## a-SiO2 slab with 4.1 surface OH per nm², reaction [C2F3O2]* + Mo(CO)6 → [C2F3O2]Mo(CO)5* + CO at a full inhibitor layer of CF3COOH (bound by CF3COOH + OH* → C2O2F3* + H2O; 3.4 per nm²), lateral cell area: 1.45 nm²
r²SCAN+rVV10 results
remark: an unconfirmed saddle; one patch of a glass that a learned potential made; the slab has a lower form
QTAIM charge of the reacting O atom at the transition state: -1.21 e
QTAIM charge of the reacting Mo atom at the transition state: 1.45 e
QTAIM charge of the reacting C atom at the transition state: 1.18 e